Simulation summary

crystal & case & method & remark & result & expt. \\
\hline
rutile TiO2 with 1 Be for Ti and 2 Sb for Ti in 8 formula units & lowest arrangement found, stress-free, space group P1, the ideal rutile cell's axes a ≤ b & LDA & not checked against measurements; the rutile cell is partly reconstructed & lattice constant a 4.563 Å; lattice constant b 4.681 Å; lattice constant c 2.933 Å; volume per formula unit 31.32 Å³; largest deviation of a cell angle from 90° 0.4 degrees & - \\
Pca2₁ Hf₀.₅Zr₀.₅O₂ with 6.25% Ti on the cation sites & (111) growth plane, -2% biaxial strain, disorder represented by a single quasi-random Hf₁₅Zr₁₅Ti₂O₆₄ supercell & r²SCAN & not checked against measurements & lattice constant a 5.210 Å; lattice constant b 4.996 Å; lattice constant c 5.031 Å & - \\
wurtzite Al₀.₇₅Sc₀.₂₅N containing 16.7 at.% lanthanum relative to total cations & zero stress, one Al₂₈Sc₁₂La₈N₄₈ special quasirandom structure (SQS) & HSE06 & not checked against measurements & lattice constant a 3.369 Å; lattice constant c 5.202 Å & - \\
polar orthorhombic (Pca21) Hf₀.₅Zr₀.₅O₂ with Ga on 12.5% of the cation sites and Ta on 12.5% of the cation sites & zero stress, one Hf₁₂Zr₁₂Ga₄Ta₄O₆₄ special quasirandom structure (SQS) & PBEsol & not checked against measurements & lattice constant a 5.259 Å; lattice constant b 4.978 Å; lattice constant c 5.021 Å & - \\
oxygen-deficient ferroelectric o-phase ZrO₂ (Pca2_1), uncompensated, O-site vacancy fraction 3.12% & Zr₃₂O₆₂ supercell, +2% biaxial strain in the (001) film plane & r²SCAN+rVV10 & not checked against measurements & lattice constant a 5.374 Å; lattice constant b 5.164 Å; lattice constant c 5.001 Å & - \\
a (110) superlattice of rock-salt MgO and BeO & 2 and 1 cation planes in turn, stress-free, space group P21/m, pseudocubic axes a ≤ b & r²SCAN+rVV10 & not checked against measurements & lattice constant a 4.089 Å; lattice constant b 4.089 Å; lattice constant c 4.304 Å; volume per formula unit 17.94 Å³; largest deviation of a cell angle from 90° 2.5 degrees & - \\
ZB AlN containing 4.17% zinc and 4.17% zirconium (cation basis) & zero stress, one Al₄₄Zn₂Zr₂N₄₈ special quasirandom structure (SQS) & r²SCAN & not checked against measurements & lattice constant a 4.406 Å & - \\
rock salt Al0.75Sc0.25N with Ca on 12.5% of the cation sites and compensating vacancies on 4.17% of the N sites & stress-free, one quasi-random Al30Sc12Ca6N46 cell & r²SCAN+rVV10 & not checked against measurements & lattice constant a 4.284 Å & - \\
wurtzite ZnO containing 16.7 at.% cadmium relative to total cations & zero stress, one Zn₄₀Cd₈O₄₈ special quasirandom structure (SQS) & r²SCAN+rVV10 & not checked against measurements & lattice constant a 3.288 Å; lattice constant c 5.269 Å & - \\
layered hexagonal (held flat) GaN with In on 33.3% of the cation sites & clamped to the wurtzite phase's (0001) plane at -2% biaxial strain, one quasi-random Ga32In16N48 cell & PBEsol & not checked against measurements & lattice constant a 3.233 Å; lattice constant c 5.823 Å & - \\
wurtzite Al₀.₆₇Sc₀.₃₃N in which Mg replaces 18.8% of the cations and 6.25% of the N sites are left vacant for charge compensation & zero stress, one Al₂₃Sc₁₆Mg₉N₄₅ special quasirandom structure (SQS) & HSE06 & not checked against measurements & lattice constant a 3.361 Å; lattice constant c 4.976 Å & - \\
wurtzite AlN co-doped with Zn (33.3% of cation sites) and Ta (16.7% of cation sites) & zero stress, one Al₂₄Zn₁₆Ta₈N₄₈ special quasirandom structure (SQS) & PBEsol & not checked against measurements & lattice constant a 3.230 Å; lattice constant c 5.053 Å & - \\
Cu3Au-type HfRh₃ & - & r²SCAN & - & lattice constant a 3.916 Å & a = 3.916 Å (Cu3Au type) \\
hexagonal tantalum disilicide & - & PBEsol & - & lattice constant a 4.7594 Å; lattice constant c 6.5553 Å & a = 4.784, c = 6.57 Å (hexagonal) \\
polar orthorhombic (Pca21) Hf0.5Zr0.5O2 with Lu on 3.12% of the cation sites and Ta on 3.12% of the cation sites & stress-free, one quasi-random Hf15Zr15LuTaO64 cell & r²SCAN+rVV10 & not checked against measurements & lattice constant a 5.251 Å; lattice constant b 5.041 Å; lattice constant c 5.065 Å & - \\
(Ca, O)-codoped AlN in the layered hexagonal structure (buckling fixed at zero, 8.33% cation and 8.33% anion substitution, respectively) & zero stress, one Al₄₄Ca₄N₄₄O₄ special quasirandom structure (SQS) & LDA & not checked against measurements & lattice constant a 3.316 Å; lattice constant c 4.194 Å & - \\